DFT results

Task: estimate the PBE result for Ti2Pt2SnPb [P-4m2] (remark: doubtful: it includes the strain energy of another functional's geometry).
Answer: mixing energy relative to TiPtSn and TiPtPb in the F-43m structure -0.040 meV/atom